Computed values

thermal ALD of Mo on Mo(321) from Mo(CH2CHCH2)Cp(CO)2, then N2H4, doses: 10 Pa for 2 s then 100 Pa for 10 s, with 5 s purges by a mean-field microkinetic model on optB88-vdW//rev-vdW-DF2 (worse than guessing on published processes) (remark: this model missed its lab check; every site acts as a step edge in the model; the precursor already loosens a ligand as it lands; the model has no sink for the precursor's carbon, so any that stays limits growth; saturation is unsure, as dense layers rebuild the surface; self-limited growth, with solid C favoured) -> net Mo GPC at 400 °C 0.32 atoms/nm²
thermal ALD, film: Mo₃Si, starting surface: Mo₃Si(110), Si-terminated, pulse sequence: MoCl₄, SiH₄, doses: 10 Pa for 2 s then 100 Pa for 10 s, with 5 s purges by a mean-field microkinetic model on rev-vdW-DF2 (worse than guessing on published processes) (remark: this model missed its lab check; some by-products' volatility is assumed; self-limited growth, off the film's composition) -> net Mo GPC at 100 °C 3.3 atoms/nm², net Si GPC at 100 °C 6.7 atoms/nm²
thermal AB-cycle ALD of MoSi₂ (A = MoCl₄, B = SiH₃Cl) on Si-terminated tetragonal MoSi₂(112), doses: 10 Pa for 2 s then 100 Pa for 10 s, with 5 s purges by a mean-field microkinetic model on r2SCAN+rVV10//rev-vdW-DF2 (worse than guessing on published processes) (remark: this model missed its lab check; some by-products' volatility is assumed; saturation is unsure, as dense layers rebuild the surface; no growth of MoSi2; that may be false, as this functional puts deposition too far uphill; not yet steady) -> net Mo GPC at 200 °C 0.0061 atoms/nm², net Si GPC at 200 °C 0.00 atoms/nm²